Calculated properties

PBEsol ΔSCF on r2SCAN+rVV10 geometries gives a Cu atom (in C5H7CuO2; bonded to 2 O, and to 3 Ir of the surface) of the adsorbed product of the step Cu(acac)2 → Cu(acac)* + acac* on adsorbate-free Ir (111) facet (adsorbed at an areal density of 0.98/nm²) (remark: its lab check passed, but had no case like this; its calibration, in a metal, may not carry over; the product may have lower forms; less sure for a transition metal in a compound) a binding energy of the Cu 2p3/2 photoemission line (zero at the Fermi level, calibrated using one measured line) of 931.76 eV.